crystal  symmetry  case  method  remark  result
Ti4W  P21/m  (010) surface, 4.6 Å film  r²SCAN+SOC  doubtful: it includes the strain energy of another functional's geometry  γ_surf 2.1 J m⁻²
Cs₂KMoBrCl₅  I4mm  -  revTPSS  doubtful: it includes the strain energy of another functional's geometry  ΔE_mix vs. Fm3̄m Cs₂KMoBr₆ and Fm3̄m Cs₂KMoCl₆ 64.32 meV per atom
MoCuAl₄  I4/mmm  Cd_Al center, 1 in every 16 substituted  BEEF-vdW  doubtful: it includes the strain energy of another functional's geometry  energy of substitution 0.9 eV
Ca2MgAsSb  Cmc21  (100) surface, 8.8 Å film  GGA-PBEsol  -  γ_surf 0.9 J m⁻²
AlB₃N₄  P4̄3m  Ga_B center, 1 in every 12 substituted  HSE  -  theoretical largest gap near E_F 4.863 eV; theoretical HOMO-LUMO energy gap ΔE_HL 4.863 eV
Ra₂CaSeO₆  Fm3̄m  -  r²SCAN  -  average volume per atom 14 Å3/atom
Pt₂Pd₂Sn  C2/m  (110) facet, 10.2-Å-thick slab  HSE  doubtful: it includes the strain energy of another functional's geometry  γ_surf 1.7 J m⁻²
Ba₃IrO₆  C2/m  (010) facet, 6.0-Å-thick slab  HISS  not the ground state  theoretical bandgap energy 2.8 eV
Y₇AuO₁₂  P1  intermediate pair  HSE  -  minimum distance between the two gold atoms 4.003 Å
Sc₆In₂O  Fm3̄m  -  r²SCAN+D3(BJ)  -  theoretical bandgap energy 0.0 eV
LaNiGe₂  Cmcm  (001) facet, 8.4-Å-thick slab  GGA-PBEsol  -  theoretical bandgap energy 0.0 eV
AgHgSBr  Pmma  P_S center, 1 in every 8 substituted  r²SCAN  doubtful  energy of substitution 1.4 eV
SrMgIrO6  P312  -  HSE  -  mean density of states in a window of roughly ±0.4 eV centred on E_F 0.347 states/eV per atom
NbSnTe3Se  Pm  -  r²SCAN+rVV10  -  average volume per atom 30 Å3/atom
ScPSe  P4/nmm  -  r²SCAN  doubtful: it relaxed to a cell whose proportions differ from the given one's by over 8%  E_form -1.4 eV/atom
La₃Cu₂Al₃  P2₁/m  Pb_Al center (9-fold site), 1 in every 12 substituted  SOGGA  doubtful: it includes the strain energy of another functional's geometry  energy of substitution -0.3 eV
Ti₅In₄  -  film with its surfaces parallel to the (110) planes, ~7 Å thick, outermost In replaced by Pb  rev-vdW-DF2  -  mean density of states in a window of roughly ±0.2 eV centred on E_F 1.208 states/eV per atom
La₅FeAg₂  Pbam  (010) facet, 18.3-Å-thick slab  MS-PBEl  -  theoretical bandgap energy 0.0 eV
Cs₄CrTe₄  I4̄2m  (110) facet, 15.9-Å-thick slab  GGA-PBEsol  -  largest atomic spin magnetic moment 2.199 μB
Ba₄Te₂PS₇  P1  short dopant–dopant distance  r²SCAN+rVV10  -  theoretical largest gap near E_F 1.116 eV; theoretical HOMO-LUMO energy gap ΔE_HL 1.116 eV
Zn₃Se₂Te  Cc  (010) facet, 18.4-Å-thick slab  Stillinger-Weber (force field)  -  γ_surf 0.8 J m⁻²
Fe4NiAl3  Cmmm  -  HSE  doubtful: it includes the strain energy of another functional's geometry  ΔE_mix vs. Cmmm Fe₅Al₃ and Cmmm Ni₅Al₃ 172.4 meV per atom
Sc₃GaN₄  C2/m  -  HSE  -  theoretical bandgap energy 1.6 eV
Ca₃ZnAl₃Ge₂  P6̄2m  neutral Al_Ge center, 27 atoms/cell  r²SCAN  -  average outward displacement of the defect's nearest neighbors 0.016 Å; largest displacement of a host atom 0.047 Å